DFT results

With rev-vdW-DF2, we obtain for Si2Cl6(ads) on NiSi(111) with Ni/Si termination a longest intra-adsorbate Cl-Si bond length of 2.06 Å and a d_Si–Si of the adsorbed species of 2.37 Å.